theta-copper dialuminide in I4/mcm, rhenium replacing aluminum / DFT-PBEsol (remark: not checked against measurements) / hydrostatic strain-induced shift in formation energy at ΔV/V = -1.5%: -56 meV / hydrostatic strain-induced shift in formation energy at ΔV/V = +1.5%: 56 meV / strain-induced change in formation energy, (001) biaxial strain of -2%: 9 meV / strain-induced change in formation energy, (001) biaxial strain of +2%: -67 meV / formation energy change ΔE_form (uniaxial stress ∥ [100], -1% strain): -2 meV / formation energy change ΔE_form (uniaxial stress ∥ [100], +1% strain): -11 meV